Within hybrid DFT (HSE06), SrZn5 [Pnma] (r2SCAN structure, axes b < c < a) is found to have a Fermi velocity averaged over the Fermi surface of 6.29 ×10⁵ m/s.
LuAu4 [I4/m] (r2SCAN-optimized geometry) was studied in hybrid DFT (HSE06), where its Fermi velocity averaged over the Fermi surface equals 10.2 ×10⁵ m/s.